DFT results

## rhombohedral AgCoNi2 [R-3m]
DFT (r2SCAN) results
remark: without LO-TO splitting
highest phonon wavenumber at q = 0 (without LO–TO splitting): 288 cm⁻¹

## 27R-CSi, under uniaxial strain of -3% in the [1-100] direction
DFT-PBEsol results
lowest Γ-point phonon frequency excluding acoustic modes (imaginary reported as negative): 96.08 cm⁻¹

## trigonal Ca3S2Te [P-3m1], under biaxial strain of -0.75% in the (0001) plane
DFT-PBEsol results
lowest Γ-point phonon frequency excluding acoustic modes (imaginary reported as negative): 96.67 cm⁻¹
mean κ_lat (T = 300 K): 6.188 W/m·K
basal-plane (⊥ c) lattice thermal conductivity at T = 300 K: 6.546 W/m·K
lattice contribution to the c-axis thermal conductivity at 300 K: 5.473 W/m·K
isotopically pure lattice thermal conductivity κ_pure at 300 K, averaged over x, y and z: 6.375 W/m·K

## trigonal SZn [P3m1], under biaxial strain of +2.4% in the (0001) plane
DFT (r2SCAN) results
lowest Γ-point phonon frequency excluding acoustic modes (imaginary reported as negative): 34.41 cm⁻¹
⟨ε∞⟩: 5.412
mean long-wavelength refractive index: 2.326
refractive index difference ne − no: -0.024
experimental value: unstrained SZn (cubic, F-43m): electronic permittivity = 5.13; unstrained SZn (phase not stated): refractive index = 2.368 (single crystal, at 589.3 nm, 300 K); unstrained SZn (wurtzite, P63mc): size of the birefringence = 0.004 (single crystal, at 1400 nm)

## rhombohedral CoHfNiSi3 [R3m], pressurized to 4 GPa
hybrid DFT (HSE06) results
average volume per atom: 14.0 Å3/atom

## rhombohedral Cs2O8PbSe2 [R-3m]
DD-RSH-CAM results
calculated minimum vertical band gap: 7.480 eV

## monoclinic Be2MgS2Se2Zn [P2]
r2SCAN+D3(BJ)-ATM results
⟨ε∞⟩: 5.131
mean long-wavelength refractive index: 2.265

## monoclinic HfO7Si2V [C2]
DFT (r2SCAN) results
a-axis length: 6.535 angstrom
b-axis lattice constant: 8.485 angstrom
c: 4.714 angstrom
D_calc: 5.166 g/cm³
nearest-neighbor distance averaged over all atoms: 1.707 angstrom
β (conventional cell): 102.1 °

## orthorhombic CdTe4Zn3 [Amm2]
DFT-PBEsol results
calculated band gap: 0.91 eV

## orthorhombic O4RhSb [Cmmm]
hybrid DFT (HSE06) results
remark: doubtful
calculated band gap: 1.30 eV

## trigonal F6SnSr [P312]
hybrid DFT (HSE06) results
calculated minimum vertical band gap: 8.050 eV

## BaSrZn [P4/mmm]
hybrid DFT (HSE06) results
D(E) averaged from about 0.2 eV below to about 0.2 eV above EF: 0.786 states/eV per atom

## full-Heusler Ru2SiV, pressurized to 5 GPa
LAK results
remark: not the ground state
average volume per atom: 13.0 Å3/atom

## monoclinic Cu2S3Si [Cc]
DFT (r2SCAN) results
average volume per atom: 17.4 Å3/atom

## monoclinic GeHf2S4Se2 [Cm], under uniaxial strain of -1% in the [010] direction
r2SCAN+rVV10 results
average volume per atom: 23.2 Å3/atom

## cubic IrNbPb [F-43m]
DFT-PBEsol results
lowest Γ-point phonon frequency excluding acoustic modes (imaginary reported as negative): 158.2 cm⁻¹
refractive index difference ne − no: 0.000

## cubic Al3As4Ga [P-43m], under biaxial strain of -1.5% in the (001) plane
DFT-PBEsol results
average volume per atom: 22.6 Å3/atom

## CsKPdH2 [I4mm]
DFT-PBEsol results
CBM effective mass: 0.36 m₀

## As4Se5 [P21/m]
rVV10 results
CBM effective mass: 0.38 m₀

## Ga3SbN3As [P3m1]
SCAN+rVV10 results
E_form: -0.35 eV/atom

## tetragonal CuLa2LiO2Te2 [P-4m2]
DFT (r2SCAN) results
D_calc: 6.313 g/cm³
nearest-neighbor distance averaged over all atoms: 2.539 angstrom
a-axis length: 4.206 angstrom
c: 9.449 angstrom
mean Te-site bond distance (CN = 4): 2.672 angstrom

## hexagonal OSc2 [P6_3mc]
DFT (r2SCAN) results
remark: without LO-TO splitting
highest phonon wavenumber at q = 0 (without LO–TO splitting): 416 cm⁻¹

## tetragonal CaRh3Sc2 [P4/mmm], fixed CaSc2Pt3 cell
PET-OMat-S (machine-learned potential) results
lowest Γ-point phonon frequency excluding acoustic modes (imaginary reported as negative): 67.77 cm⁻¹

## orthorhombic Br2H5N [Imm2]
vdW-DF3-opt1 results
bulk modulus B0: 15 GPa